When the band of the rock of CH3 bonded to C (mixed with the rock of CH2 bonded to C and O; the highest in wavenumber of 3 such; 3 modes per cell) at the reacting site after the step O-H* + Si(OEt)4 → O-Si(OEt)3* + EtOH on amorphous InGaZnO4 with 6.9 OH per nm² (1.2 nm² cell) is calculated with DFT (PBEsol) (remark: not checked against measurements; one small patch, and a learned potential made the glass; the product may have lower forms; rough, from few k-points), the IR intensity per cell summed over both in-plane directions is 210 km/mol. When the band of the symmetric Ge-H stretch of GeH3 bonded to Ge (one mode per cell) at the reacting site after the step Ge2H6(g) → Ge2H5* + H* (at two bonded surface atoms (bare Si and bare Si)) on otherwise H-passivated (110) surface of Si (1.3 nm² cell) is calculated with r2SCAN+rVV10 (remark: not checked against measurements; the product may have lower forms), the IR band intensity per simulation cell (electric field along the surface normal) is 49 km/mol. We ran DFT (PBEsol) on the band of the bend of SiH bonded to two Ge and Si (2 modes per cell) at the reacting site after the step AsH3(g) → AsH2* + H* (at the two atoms of one dimer (bare Si and bare Si)) on clean Si0.25Ge0.75(001)(2×1) (2.5 nm² cell) (remark: not checked against measurements; the product may have lower forms) and found that its IR band intensity per simulation cell (electric field along the surface normal) is 0.2 km/mol. We ran rev-vdW-DF2 on the band of the torsion of OH bonded to Si (one mode per cell) at the reacting site after the step O-Ru(C5H5)* + H2O + H2O → O-Ru(OH)* + CpH + H2O (earlier: RuCp2 binds at O-H and loses Cp as CpH) on low-cristobalite SiO2(101) (single-silanol coverage: 4.9 nm⁻²) (1.6 nm² cell) (remark: not checked against measurements; the product may have lower forms) and found that its IR band intensity per simulation cell (electric field along the surface normal) is 3.8 km/mol. We ran rev-vdW-DF2 on the band of the O-H stretch of weakly hydrogen-bonded OH bonded to two Hf (one mode per cell) at the reacting site before the step O-H* + (O)2HfCl2* → (O)3HfCl* + HCl (earlier: HfCl4 binds at O-H and loses Cl as HCl, then the grafted group loses Cl as HCl to another O-H; one surface proton had also moved) on hydroxylated monoclinic HfO2(001) slab carrying 7.6 bridging OH groups per square nanometer (1.1 nm² cell) (remark: not checked against measurements) and found that its IR band intensity per simulation cell (electric field along the surface normal) is 35 km/mol. When the band of the antisymmetric Si-N stretch of NH bonded to two Si (2 modes per cell) at the reacting site before the step N-H* + MoF6 → N-MoF5* + HF on NH2/NH-terminated β-Si3N4(0001) (6.0 NH2 nm⁻², 6.0 NH nm⁻²) (1.5 nm² cell) is calculated with DFT (PBEsol) (remark: not checked against measurements; other bonds also changed, which the equation doesn't show; less sure, as it couples to atoms that were held; rough, from few k-points), the IR intensity per cell summed over both in-plane directions is 940 km/mol. When the band of the bend of OH bonded to two Zr (the higher in wavenumber of 2 such; 3 modes per cell) at the reacting site after the step O-H* + SiMe3(NMe2) → O-SiMe3* + HNMe2 on hydroxylated monoclinic ZrO2(001) slab carrying 7.5 bridging OH groups per square nanometer (1.1 nm² cell) is calculated with rev-vdW-DF2 (remark: not checked against measurements; the product may have lower forms), the IR band intensity per simulation cell (electric field along the surface normal) is 2.9 km/mol. When the band of the antisymmetric N-C stretch of CH3 bonded to N (mixed with the rock of CH3 bonded to N; one mode per cell) at the reacting site before the step NMe2* → MeN=CH2* + H* (earlier: NMe2 is adsorbed alone) on bare Ru(0001) (1.0 nm² cell) is calculated with r2SCAN+rVV10 (remark: not checked against measurements), the IR band intensity per simulation cell (electric field along the surface normal) is 0.0 km/mol. We ran DFT (PBEsol) on the band of the C-H stretch of CH bonded to two C and three Mo (the lower in wavenumber of 2 such; one mode per cell) at the reacting site after the step Pt(MeCp)Me3 → Pt(MeCp)Me2* + Me* on bare Mo(110) (1.1 nm² cell) (remark: not checked against measurements; other bonds also changed, which the equation doesn't show; the product may have lower forms) and found that its IR band intensity per simulation cell (electric field along the surface normal) is 0.0 km/mol. We ran r2SCAN+rVV10 on the band of the scissor of CH2 bonded to C and S (one mode per cell) at the reacting site after the step EtSH → SEt* + H* (EtSH dissociates at a bond to H) on pristine W(110) (1.1 nm² cell) (remark: not checked against measurements; the product may have lower forms) and found that its IR band intensity per simulation cell (electric field along the surface normal) is 0.7 km/mol. We ran DFT (PBEsol) on the band of the bend of IrH bonded to 9 Ir (the lower in wavenumber of 2 such; 3 modes per cell) at the reacting site after the step H2 → H* + H* (H2 dissociates at a bond to H) on bare Ir(111) (1.0 nm² cell) (remark: not checked against measurements; the product may have lower forms) and found that its IR band intensity per simulation cell (electric field along the surface normal) is 0.0 km/mol. When the band of the C-C stretch of CH bonded to two C and Hf (mixed with the bend of CH bonded to two C and Hf; C-C stretch of CH3 bonded to C; the 4th highest in wavenumber of 4 such; one mode per cell) at the reacting site after the step O-H* + Hf(MeCp)2Me(OMe) → O-Hf(MeCp)2(OMe)* + CH4 on hydroxylated α-Al2O3(0001), with 15.3 bridging OH per nm² (1.4 nm² cell) is calculated with rev-vdW-DF2 (remark: not checked against measurements; the product may have lower forms), the IR band intensity per simulation cell (electric field along the surface normal) is 0.1 km/mol.